Calculated properties

baddeleyite (zirconium oxide), defect pair of carbon at the oxygen position and fluorine at the oxygen position, charge 0, spin 1/2, on the O site with 4 Zr at a mean 2.21 Å and the O site with 3 Zr at a mean 2.09 Å, about C1 symmetry, nucleus: Zr with 6 O at 2.08 to 2.26 Å and 1 C at 2.27 Å, 2.27 Å from the atom with the most spin by DD-PBE0 on HSE06 geometries (remark: this charge is never the stable one; the isotropic part is numerically unsure by about 3 MHz; the isotropic part lacks core polarization) -> isotropic ⁹¹Zr hyperfine coupling a -39.8 MHz
monoclinic hafnium dioxide (P21/c), defect pair of lanthanum at the hafnium position and zirconium at the hafnium position, charge +1, spin 1, about C1 symmetry, nucleus: Zr with 7 O at 2.05 to 2.20 Å, part of the defect, 2.05 Å from the atom with the most spin by r²SCAN on HSE06 geometries (remark: the isotropic part is numerically unsure by about 3 MHz; the isotropic part lacks core polarization; in a test radical the isotropic part was over 25% off the all-electron value) -> isotropic ⁹¹Zr hyperfine coupling a 6.41 MHz
HfZrO4 (Pc), La on Zr's site next to Y on Hf's site, polar orthorhombic phase, Hf and Zr in alternate (001) planes, charge -1, spin 1/2, about C1 symmetry, nucleus: Zr with 7 O at 2.03 to 2.31 Å, 2.13 Å from the atom with the most spin by PBEsol on HSE06 geometries (remark: this charge is never the stable one; the isotropic part is numerically unsure by about 3 MHz; the isotropic part lacks core polarization) -> isotropic ⁹¹Zr hyperfine coupling a 11.2 MHz
alpha-Al2O3 (R-3c), Ca on Al's site next to Zr on Al's site, charge +2, spin 1, about C1 symmetry, nucleus: Zr with 6 O at 2.00 to 2.10 Å, part of the defect, 5.35 Å from the atom with the most spin by DD-PBE0 on HSE06 geometries (remark: the isotropic part is numerically unsure by about 3 MHz; the isotropic part lacks core polarization) -> isotropic ⁹¹Zr hyperfine coupling a 0.05 MHz
α-quartz silicon dioxide (P3221), defect pair of carbon at the oxygen position and zirconium at the silicon position, charge +1, spin 1/2, about C1 symmetry, nucleus: Zr with 5 O at 1.89 to 2.58 Å and 1 C at 2.13 Å, part of the defect, 2.13 Å from the atom with the most spin by hybrid DFT (HSE06) (remark: a lower, rearranged state exists; the isotropic part is numerically unsure by about 3 MHz; the isotropic part lacks core polarization) -> isotropic ⁹¹Zr hyperfine coupling a 25.3 MHz